Calculated properties

RPBE + dilute-defect thermodynamics with r2SCAN vibrations run on Al2Ti in Cmmm, vacancy on the Al sublattice, site of multiplicity 2 and symmetry mmm, lowest such form found, with the a axis shorter than b (remark: the same calculation in r2SCAN missed its lab check on diffusion in compounds) finished: log10 ceq (per lattice site) at 400 °C, stoichiometric composition = -11.8, log10 of the equilibrium defect concentration per lattice site at 400 °C with 0.2 at.% excess Al = -13.5, log10 of the equilibrium defect concentration per lattice site at 400 °C with 0.2 at.% excess Ti = -10.1
rev-vdW-DF2 run on CHCHCHCC* → CHCHCH* + C2* on Si/CoSi2(111) (Si-terminated substrate, 16.1 added Si/nm²), simulation cell of 1.12 nm² in the surface plane (remark: not checked against measurements; the products may have a lower form, or attract) finished: reaction energy E_rxn, non-interacting separate adsorbates = 1.54 eV
r2SCAN+rVV10 on rev-vdW-DF2 geometries run on clean gold (111) surface, ordered monolayer of the carboxylic acid C13H26O2 (R-COOH → RCOO* + ½ H2, R = dodecyl), 3.92 × 10¹⁴ molecules/cm², 2 per cell (remark: not checked against measurements; without the herringbone reconstruction) finished: grafting energy per molecule from the vapour onto the ungrafted surface (favourable when negative) = -0.77 eV, surface work function prior to functionalisation = 5.30 eV
rev-vdW-DF2 with HSE06 band edges run on wurtzite InN in P63mc, interstitial Ta, with the pure elements as reservoirs (remark: an unsure finite-size correction; a lower state may be missing; not checked against measurements) finished: ΔHf (EF = E_VBM + Eg/2) = -0.84 eV, most stable charge state with the Fermi level at midgap = 5 e
RPBE ΔSCF on r2SCAN+rVV10 geometries run on bare Ir(111) surface, C atom (bonded to 3 H and N; one of 2 alike) of intact adsorbed HNMe2, coverage 0.98 × 10¹⁴ cm⁻² (remark: its lab check passed, but had no case like this) finished: C 1s binding energy (referenced to the Fermi level, calibrated to one measured line) = 285.40 eV
rev-vdW-DF2 run on deposition of solid Ru from gaseous RuO4 and N2H4 by RuO4 + 8 N2H4 → Ru + 12 H2 + 8 N2 + 4 H2O, with all other species gaseous (remark: this method missed its lab check, putting depositions too far uphill) finished: electronic energy change of the reaction, ΔE = -8.09 eV, free energy of reaction, ΔGr, at 200 °C and a partial pressure of 1 bar for each gas = -20.48 eV, free energy of reaction, ΔGr, at 300 °C and a partial pressure of 1 bar for each gas = -22.40 eV, free energy of reaction, ΔGr, at 400 °C and a partial pressure of 1 bar for each gas = -24.38 eV
transition-state theory on ωB97M-V//r2SCAN+rVV10 run on (2×1)-reconstructed Si0.5Ge0.5(100) with each dimer atom capped by one H, reaction Ge-H* + HfCl4 → Ge-HfCl3* + HCl, 1.22 nm² supercell, gas pressure 10 Pa (remark: r2SCAN+rVV10 missed its lab check on sticking probabilities; one random arrangement of the alloy; with estimated vibrations) finished: common logarithm of the net per-site reaction rate in s⁻¹ at 150 °C, competition from other reactions ignored = -11.9, common logarithm of the net per-site reaction rate in s⁻¹ at 250 °C, competition from other reactions ignored = -9.5, common logarithm of the net per-site reaction rate in s⁻¹ at 350 °C, competition from other reactions ignored = -7.8, common logarithm of the net per-site reaction rate in s⁻¹ at 450 °C, competition from other reactions ignored = -6.6
r2SCAN + Landauer transport run on CsCl-type RhAl(110) / Cl (8 atoms/nm²) / CsCl-type RhAl(110) stack, stack given from the bottom upwards, close-packed rows aligned (remark: this method missed its lab check on sharp joins of pure metals; an idealized interface) finished: specific resistance (resistance × area) = 15.9 fΩ m², ⟨R⟩, average electron reflection probability = 86.8 %, areal Landauer conductance = 0.05449 ×10¹⁵ S/m²
GGA-PBEsol run on otherwise H-covered Si(001)-2×1, band of the Si-Cl stretch of Cl bonded to Si (2 modes per cell) at the reacting site after the step SiH2Cl2(g) → SiH2Cl* + Cl* (at the two atoms of one dimer (bare Si and bare Ge)), 2.4 nm² cell (remark: the product may have lower forms) finished: intensity-weighted band centre (harmonic) = 533 cm⁻¹
ωB97M-V//ωB97X-D3(BJ) run on gas-phase dissociation CoCp(N2)⁺ → Co(N2) + Cp⁺ (remark: not checked against measurements; a ground state's spin is unsure; spin-contaminated) finished: dissociation energy at 0 K = 5.23 eV
HSE run on oxygen vacancy with incorporated fluorine near the interface of amorphous SiO2 on amorphous InGaZnO4, model 2, 1.7 Å from interface 1 on the amorphous SiO2 side (remark: one site in one model; a nearby site is lower; a lower state of another sort isn't counted; not checked against measurements) finished: Eb(F) at EF = EC of a-InGaZnO4 (vs. free F atom, Eb > 0 means bound) = 5.77 eV
LAK on r2SCAN geometries run on amorphous 1:3:2 indium-gallium-zinc oxide, Ga atom (bonded to 4 O at 1.82 to 1.89 Å) (the 3rd highest in coupling of 3 such), quenched structure 1, no defects (remark: such values missed their lab check; a learned potential made the glass) finished: quadrupole interaction constant C_Q of the ⁷¹Ga nucleus = 16.8 MHz
LDA run on vertical heterostructure of anti-aligned WSe2 (bottom, AbA) and MoSe2 (top, CbC) monolayers, sites listed from the bottom up, capitals for anions, layers strained to match, external perpendicular electric field D/ε_0, positive pointing up, clamped ions (remark: not checked against measurements) finished: energy relative to AbA BaB stacking at -2 V/nm = 36.03 meV per unit cell, energy relative to AbA BaB stacking at -1 V/nm = 36.04 meV per unit cell, energy relative to AbA BaB stacking at -0.4 V/nm = 36.03 meV per unit cell, energy relative to AbA BaB stacking at 0 V/nm = 36.03 meV per unit cell, energy relative to AbA BaB stacking at 0.4 V/nm = 36.02 meV per unit cell, energy relative to AbA BaB stacking at 1 V/nm = 36.00 meV per unit cell
r2SCAN+SOC + Boltzmann transport with a constant relaxation time run on L11 PtCu in R-3m, structure optimized with r2SCAN (remark: the same calculation in r2SCAN missed its lab check on Hall coefficients for a constant mean free path; the mean Hall coefficient's sign depends on the scattering that is assumed; so anisotropic that a polycrystal's value can lie far from the mean) finished: ordinary RH (B ∥ a, B → 0, 295 K) = -0.227 ×10⁻¹⁰ m³/C, low-field ordinary RH (295 K, H ∥ c) = 1.06 ×10⁻¹⁰ m³/C, ordinary ⟨RH⟩ (295 K, B → 0, orientation average) = 0.201 ×10⁻¹⁰ m³/C
r²SCAN run on low-density a-InGaZnO4 model with ρ = 5.53 g·cm⁻³, Zn atom (bonded to 4 O; 3.63 Å from the defect) at interstitial H (charge +1; as a hydroxyl; nearest metals Ga at 2.4 Å, In at 2.7 Å, Ga at 2.8 Å, Zn at 2.9 Å and In at 3.5 Å) (remark: not checked against measurements; a learned potential made the glass; without the cell's charged background, about 0.2 eV higher per unit of positive charge; with the core hole its sign may differ) finished: initial-state Zn 1s core-level binding energy shift relative to the Zn average in the defect-free film = -0.07 eV, initial-state zinc 1s core-electron binding energy minus that of the same atom without the defect = -0.21 eV
RPBE//rev-vdW-DF2 run on H2O* + Cl* -> HCl* + OH* step on the Si-terminated tetragonal WSi2(112) slab (remark: a lower minimum lies just before the saddle) finished: barrier height from the separately adsorbed reactants = 0.40 eV